Crystal	Symmetry	Case	Method	Nearest-neighbor distance of Zr at the dislocation core, charge state +1 [Å]	q_Löwdin(Zr) at the dislocation core, defect charge q = +1 [e]	Local magnetic moment of Zr at the dislocation core, charge state +1 (Hirshfeld partitioning) [Bohr magnetons]	Core-centre distance of the minimum-energy site, charge +1 [Å]	ΔV/V (Voronoi) of its most favorable site in the clean core (q = +1) [%]
silicon	Fd-3m	interstitial zirconium atom at a 90° Shockley partial dislocation, Burgers vector 1/6⟨112⟩, line along ⟨110⟩, glide plane (111), core structure: glide set, with the single-period reconstruction, one defect per 15.4 Å of line	DFT (r2SCAN)	2.46	0.39	0.24	1.3	1.8